Compound  Symmetry  Method  Result
Pt4TaSr2Si3  No. 115  PBEsol  density of states within about 0.2 eV of the Fermi energy 0.621 states/eV per atom; Voigt–Reuss–Hill shear modulus 36.90 GPa; Hill-averaged Young's modulus 101.6 GPa; elastic modulus C11 186.6 GPa; elastic modulus C12 88.89 GPa; elastic modulus C13 130.3 GPa
Al6N5Sb  R3  PET-OMAD-S (machine-learned potential)  bulk modulus B_0 144 GPa